First-principles data

gaseous SbCl2(SH), name: dichloro(sulfanyl)antimony
functional: r2SCAN-D4//ωB97X-D3(BJ)
remark: not checked against measurements
ionisation energy (vertical): 9.81 eV
adiabatic ionization energy (AIE): 9.41 eV
vertical EA: 0.49 eV
EA_adiab: 1.96 eV
anion VDE: 3.11 eV

gaseous PdCp, name: (cyclopentadienyl)palladium
functional: r2SCAN-D4//ωB97X-D3(BJ)
remark: not checked against measurements; a structure keeps a stray imaginary mode
ionisation energy (vertical): 6.72 eV
adiabatic ionization energy (AIE): 6.71 eV
vertical EA: 0.82 eV
adiabatic electron affinity (rearranged anion): 1.36 eV

gaseous RuCpCl(CO)2, name: dicarbonylchloro(cyclopentadienyl)ruthenium
functional: r2SCAN-D4//ωB97X-D3(BJ)
remark: not checked against measurements
ionisation energy (vertical): 8.08 eV
adiabatic ionization energy (AIE): 7.89 eV
vertical EA: 0.35 eV
EA_adiab: 1.29 eV
anion VDE: 1.86 eV

gaseous CF2=C=CF2, name: tetrafluoroallene
functional: PBE0-D3(BJ)//ωB97X-D3(BJ)
ionisation energy (vertical): 10.86 eV
adiabatic ionization energy (AIE): 9.92 eV

gaseous MoCl(NMe2), name: chloro(dimethylamido)molybdenum
functional: PBE0-D3(BJ)//ωB97X-D3(BJ)
remark: not checked against measurements
ionisation energy (vertical): 7.49 eV
adiabatic ionization energy (AIE): 6.86 eV
vertical EA: 0.54 eV

gaseous CoF3, name: cobalt trifluoride
functional: CCSD(T)//ωB97X-D3(BJ)
remark: not checked against measurements; a large triples correction
ionisation energy (vertical): 13.50 eV

gaseous Ga(GeH3)Cl2, name: dichloro(germyl)gallium
functional: r2SCAN-D4//ωB97X-D3(BJ)
remark: not checked against measurements
ionisation energy (vertical): 10.08 eV
adiabatic ionization energy (AIE): 9.45 eV
vertical EA: 0.50 eV
EA_adiab: 1.64 eV
anion VDE: 2.65 eV

gaseous PtS, name: platinum monosulfide
functional: ωB97M-V//ωB97X-D3(BJ)
remark: not checked against measurements
ionisation energy (vertical): 9.04 eV
adiabatic ionization energy (AIE): 9.04 eV

gaseous ReCl4, name: rhenium tetrachloride
functional: B2GP-PLYP-D3(BJ)//ωB97X-D3(BJ)
remark: not checked against measurements
ionisation energy (vertical): 8.58 eV
adiabatic ionization energy (AIE): 8.06 eV
vertical EA: 2.56 eV
EA_adiab: 3.44 eV
anion VDE: 4.30 eV

gaseous GeH2(thf), name: dihydrido(tetrahydrofuran)germanium
functional: PBE0-D3(BJ)//ωB97X-D3(BJ)
remark: not checked against measurements
ionisation energy (vertical): 7.78 eV
adiabatic ionization energy (AIE): 6.97 eV
EA (adiabatic, anion made up of loosely associated fragments): 0.70 eV
E(neutral) − E(anion) at the optimised anion geometry (weakly bound fragments): 1.41 eV

gaseous RuBr3, name: ruthenium tribromide
functional: ωB97M-V//ωB97X-D3(BJ)
remark: not checked against measurements
ionisation energy (vertical): 9.40 eV
vertical EA: 3.25 eV
EA_adiab: 3.95 eV
anion VDE: 4.38 eV

gaseous MoCl5(AsH3), name: (arsine)pentachloromolybdenum
functional: r2SCAN-D4//ωB97X-D3(BJ)
remark: not checked against measurements
ionisation energy (vertical): 8.38 eV
adiabatic ionization potential (cation consists of loosely bound fragments): 8.28 eV
vertical EA: 3.25 eV
EA_adiab: 3.72 eV
anion VDE: 3.75 eV

gaseous OsO2Cl2, name: dichlorodioxoosmium
functional: r2SCAN-D4//ωB97X-D3(BJ)
remark: not checked against measurements
ionisation energy (vertical): 9.59 eV
adiabatic ionization energy (AIE): 9.31 eV
vertical EA: 2.18 eV
EA_adiab: 2.71 eV
anion VDE: 2.90 eV

gaseous HfCl(NH3), name: amminechlorohafnium
functional: B2GP-PLYP-D3(BJ)//ωB97X-D3(BJ)
remark: not checked against measurements
ionisation energy (vertical): 5.94 eV
adiabatic ionization energy (AIE): 5.88 eV
vertical EA: 0.13 eV

gaseous HI, name: hydrogen iodide
functional: CCSD(T)//ωB97X-D3(BJ)
ionisation energy (vertical): 10.23 eV

gaseous MoCp2H2, name: bis(cyclopentadienyl)dihydridomolybdenum
functional: B2GP-PLYP-D3(BJ)//ωB97X-D3(BJ)
remark: not checked against measurements
ionisation energy (vertical): 6.38 eV
adiabatic ionization energy (AIE): 6.22 eV